compound	case	method	remark	result
bare W(110)	reaction Hf(MeCp)2Me2 → C14H19Hf* + H* (by C-H scission; Hf(MeCp)2Me2 = dimethylbis(methylcyclopentadienyl)hafnium) at a full inhibitor layer of butanethiol (bound by BuSH → C4H9S* + ½ H2; 6.1 per nm²), less one molecule per cell,, 1.48 nm² cell	r2SCAN+rVV10	the reference layer relaxed to a lower form	length of the reacting C–H bond in the transition-state structure 1.65 angstrom; length of the reacting H–W bond in the transition-state structure 2.18 angstrom; length of the reacting C–W bond in the transition-state structure 2.71 angstrom
clean Ru(0001)	reaction Hf(NMe2)4 → C8H23HfN4* + H* (by C-H scission; Hf(NMe2)4 = tetrakis(dimethylamido)hafnium) at a full inhibitor layer of pentanenitrile (bound by BuCN → C5H8N* + ½ H2; 2.5 per nm²), simulation cell cross-section 1.57 nm²	r2SCAN+rVV10	-	length of the reacting C–H bond in the transition-state structure 1.64 angstrom; length of the reacting H–Ru bond in the transition-state structure 1.69 angstrom; length of the reacting C–Ru bond in the transition-state structure 2.42 angstrom
clean Cu(111)	reaction Ru(EtCp)(NC4H4) → C11H12NRu* + H* (by C-H scission; Ru(EtCp)(NC4H4) = (ethylcyclopentadienyl)(pyrrolyl)ruthenium) at a full inhibitor layer of butanethiol (bound by BuSH → C4H9S* + ½ H2; 6.1 per nm²), less one molecule per cell,, simulation cell cross-section 1.48 nm²	r2SCAN+rVV10	-	length of the reacting C–H bond in the transition-state structure 1.76 angstrom; length of the reacting H–Cu bond in the transition-state structure 1.59 angstrom; length of the reacting C–Cu bond in the transition-state structure 2.20 angstrom